Task: estimate the MACE-MPA-0 (machine-learned potential) result for CoPtCu3Al3 (space group P4mm).
Answer: minimum optical phonon frequency ω_min at the Γ point (imaginary modes negative) 83.25 cm-1

Task: estimate the EAM (force field) result for Ni5Co2Ag4 (space group Cm).
Answer: minimum optical phonon frequency ω_min at the Γ point (imaginary modes negative) 81.07 cm-1

Q: What does PBEsol give for MgBeZn2S4 (space group I-42m)?
A: The minimum optical phonon frequency ω_min at the Γ point (imaginary modes negative) is 106.6 cm-1, the orientationally averaged electronic relative permittivity εr,∞ is 5.404, the static refractive index n(0) averaged over directions is 2.325 and the double refraction (ne − no) is -0.012.

Q: What does HSE06 give for Cs2CaCu2S4 (space group C2/m)?
A: The minimum optical phonon frequency ω_min at the Γ point (imaginary modes negative) is 46.59 cm-1.

Task: estimate the MACE-MPA-0 (machine-learned potential) result for Ru2RhNiAl4 (space group P4mm).
Answer: minimum optical phonon frequency ω_min at the Γ point (imaginary modes negative) 91.39 cm-1

Task: estimate the EAM (force field) result for Co3Pt2Ni3 (space group R3m).
Answer: minimum optical phonon frequency ω_min at the Γ point (imaginary modes negative) 34.10 cm-1

Task: estimate the SevenNet-l3i5 (machine-learned potential) result for Fe6CoNi3 (space group P4mm).
Answer: minimum optical phonon frequency ω_min at the Γ point (imaginary modes negative) 65.06 cm-1

Task: estimate the SevenNet-l3i5 (machine-learned potential) result for LiAgSnN2 (space group P-4m2).
Answer: minimum optical phonon frequency ω_min at the Γ point (imaginary modes negative) -54.61 cm-1

Task: estimate the PBEsol result for barium hexafluoroplumbate (BaPbF6) (space group R-3).
Answer: minimum optical phonon frequency ω_min at the Γ point (imaginary modes negative) 85.25 cm-1

Task: estimate the SevenNet-l3i5 (machine-learned potential) result for Zr2OF5 (space group I4/mmm).
Answer: minimum optical phonon frequency ω_min at the Γ point (imaginary modes negative) 55.73 cm-1

Q: What does r2SCAN give for TaRuCo2 (space group P4/mmm) (+2.4% uniaxial strain along [100])?
A: The minimum optical phonon frequency ω_min at the Γ point (imaginary modes negative) is 143.4 cm-1.

Task: estimate the MACE-MPA-0 (machine-learned potential) result for Ge3Hg3Se5Te (space group C2/m).
Answer: minimum optical phonon frequency ω_min at the Γ point (imaginary modes negative) -117.6 cm-1

Task: estimate the MACE-MPA-0 (machine-learned potential) result for YSbO4 (space group I41/amd).
Answer: minimum optical phonon frequency ω_min at the Γ point (imaginary modes negative) 67.37 cm-1

Q: What does PET-OMAD-S (machine-learned potential) give for TaW5Mo4 (space group P4/mmm)?
A: The minimum optical phonon frequency ω_min at the Γ point (imaginary modes negative) is 52.04 cm-1.

Task: estimate the SevenNet-0 (machine-learned potential) result for Pd6AuCu2Sn3 (space group Pmmm).
Answer: minimum optical phonon frequency ω_min at the Γ point (imaginary modes negative) 27.01 cm-1

Task: estimate the PET-OMat-S (machine-learned potential) result for In2Al5As4P3 (space group R3m).
Answer: minimum optical phonon frequency ω_min at the Γ point (imaginary modes negative) 35.04 cm-1

Task: estimate the MACE-MPA-0 (machine-learned potential) result for ordered Sr0.8Ca0.2O (space group I4/m).
Answer: minimum optical phonon frequency ω_min at the Γ point (imaginary modes negative) 104.0 cm-1

Task: estimate the PBEsol result for Ba7Y3S2 (space group Cmmm).
Answer: minimum optical phonon frequency ω_min at the Γ point (imaginary modes negative) 31.46 cm-1

Task: estimate the SOGGA result for Pb7SnS8 (space group Fm-3m).
Answer: minimum optical phonon frequency ω_min at the Γ point (imaginary modes negative) 24.35 cm-1

Task: estimate the PET-OMat-S (machine-learned potential) result for Mg2HfZrRh2Ga2 (space group P-4m2).
Answer: minimum optical phonon frequency ω_min at the Γ point (imaginary modes negative) 39.20 cm-1

Task: estimate the PBEsol result for Mn2CoGa (space group P4/mmm).
Answer: minimum optical phonon frequency ω_min at the Γ point (imaginary modes negative) 118.8 cm-1

Q: What does PET-OMat-S (machine-learned potential) give for Pb5Se4Te (space group P-3m1)?
A: The minimum optical phonon frequency ω_min at the Γ point (imaginary modes negative) is 12.42 cm-1.

Task: estimate the PBEsol result for ordered LaP0.5As0.5 (space group P4/mmm).
Answer: minimum optical phonon frequency ω_min at the Γ point (imaginary modes negative) 83.28 cm-1

Q: What does PET-MAD-S 1.6+D3(BJ) (machine-learned potential) give for C28H30O2S2 (space group P-1) (under 2 GPa pressure)?
A: The minimum optical phonon frequency ω_min at the Γ point (imaginary modes negative) is 48.79 cm-1.